Simulation summary

We ran rev-vdW-DF2 on the band of the bend of OH bonded to Hf and Si (one mode per cell) at the reacting site before the step O-H* + O-HfBr3* → (O)2HfBr2* + HBr (earlier: HfBr4 binds at O-H and loses Br as HBr) on amorphous SiO₂ with 4.1 OH/nm² (1.5 nm² supercell) (remark: not checked against measurements; one small patch, and a learned potential made the glass) and found that its integrated IR absorption intensity per cell, polarised along the surface normal is 81 km/mol.